Simulation summary

tetragonal BaNi2Te2 (I4/mmm)
functional: r2SCAN, for the best-conducting or the mean polarisation
energy of the first plasmon for the polarisation of highest conductivity or averaged over polarisations: 1.24 eV

Nb3Mo4Pd (Im-3m), wavelength: 633, thickness: 10
functional: r2SCAN, from the optical spectrum
ω_p,intra: 5.81 eV